Calculated properties

When pyrolusite (MnO2) is calculated with r²SCAN+U, the current spin polarization along the optimal direction is 0.0 %, the maximum altermagnetic spin splitting is 0.00 eV, the average altermagnetic spin splitting is 0.000 eV and the altermagnetic (AM) stabilisation energy ΔE = min(E_non-AM) − min(EAM) is 0.0 meV per magnetic atom.
When orthorhombic CsAgMnO3 (space group Pbcm, no. 57) is calculated with r²SCAN+U, the volume is 17.1 Å³ per atom.
We ran r²SCAN+D4 on rhombohedral LaAc3Te6 (space group R-3c, no. 167) and found that its computed Eg^dir is 1.38 eV.
When aragonite-type EuCO3 is calculated with r²SCAN+U, with Eu²⁺ and U = 5 eV, the lowest-lying empty 4f level position calculated with r2SCAN + Hubbard U is 13.0 eV and the energy position of the topmost occupied 4f state from r²SCAN+U is 2.3 eV.
When double perovskite La2NiIrO6 is calculated with r2SCAN, the formation energy is -2.40 eV atom⁻¹.
We ran HSE06 on orthorhombic BaYb2NiO5 (space group Immm, no. 71) and found that its computed Eg^dir is 3.66 eV and its density ρ is 8.66 g/cm³.
We ran r²SCAN+U on orthorhombic CeLuPaO6 (space group Cmcm, no. 63) and found that its computed band-gap energy is 2.00 eV.
When hexagonal W4O11Cl2 (space group P6mm, no. 183) is calculated with r2SCAN, the formation energy is -2.11 eV atom⁻¹.
We ran r2SCAN on hexagonal LiPdAs (space group P6_3/mmc, no. 194) and found that its magnetization M is 0.00 μB/atom.
We ran PBEsol+DMFT at 600 K on Cs2CrBr4 (space group P4/mmm) and found that its relative spectral weight of the magnetic ions at the poorer edge of that gap is 65 %.
We ran r2SCAN on orthorhombic BaSmIr (space group Pbcm, no. 57) and found that its volume is 30.9 Å³ per atom.
When KAgBr3 (space group Pnma) is calculated with r2SCAN, the volume is 30.5 Å³ per atom.